DFT results

We ran r2SCAN+rVV10 on an Al (100) [Fm-3m]/Rb2Se (111) [Fm-3m] stack, coincidence cell 2 (remark: this method failed a lab check: work of separation) and found that its work of separation is 0.254 J/m².
When a Ti (10-11) [P63/mmc]/InS (101) [Pnnm] stack is calculated with r2SCAN+rVV10 (remark: this method failed a lab check: work of separation), the work of separation is 3.52 J/m².
When a GdSb (100) [Fm-3m]/MgPd (100) [Pm-3m] stack, coincidence cell 3 is calculated with r2SCAN+rVV10, the work of separation is 2.22 J/m², the shortest distance across is 2.60 Å and the contact potential is -0.466 eV.
We ran r2SCAN+rVV10 on an Ir (001) coating on Sr-terminated SrZrO3 (101) (orthorhombic perovskite type) (remark: this method failed a lab check: a work of adhesion's change between two substrates) and found that its work of separation is 1.48 J/m², its work of adhesion (at most twice the metal's surface energy) is 1.48 J/m² and its contact angle is 126 degrees.
When P6/mmm VB2(10-12) on Fd-3m LiZn(100) is calculated with r2SCAN+rVV10, the work of separation is 2.84 J/m², the shortest distance across is 2.15 Å and the contact potential is 0.509 eV.
When a GeTe (100) [Fm-3m]/InSe (0001) [P-6m2] stack, coincidence cell 2 is calculated with r2SCAN+rVV10, the work of separation is 0.284 J/m², the shortest distance across is 3.54 Å and the interface dipole is -0.108 eV.
When a NiO (100) [Fm-3m]/BaZrN2 (001) [P4/nmm] stack is calculated with r2SCAN+rVV10, the work of separation is 1.21 J/m², the shortest distance across is 2.16 Å and the interface dipole is 2.45 eV.
When a BeTe (110) [F-43m]/BaSnO3 (100) [Pm-3m] stack, coincidence cell 2 is calculated with r2SCAN+rVV10, the work of separation is 1.19 J/m², the shortest distance across is 1.52 Å and the interface dipole is 1.20 eV.
We ran r2SCAN+rVV10 on F-43m InP(100) on I-4 InPS4(100) and found that its work of separation is 1.06 J/m², its shortest distance across is 2.12 Å and its interface dipole is 0.392 eV.
When a HfO2 (001) [P42/nmc]/CdSe (10-10) [P63mc] stack is calculated with r2SCAN+rVV10, the work of separation is 0.498 J/m², the shortest distance across is 2.29 Å and the interface dipole is 0.0815 eV.
When an In6WO12 (0001) [R-3]/AlAsO4 (0001) [P3121] stack is calculated with r2SCAN+rVV10, the work of separation is 1.35 J/m², the shortest distance across is 1.72 Å and the interface dipole is -1.38 eV.
We ran r2SCAN+rVV10 on a NbB2 (0001) [P6/mmm]/LaRh2 (111) [Fd-3m] stack and found that its work of separation is 4.30 J/m², its shortest distance across is 2.24 Å and its contact potential is 3.36 eV.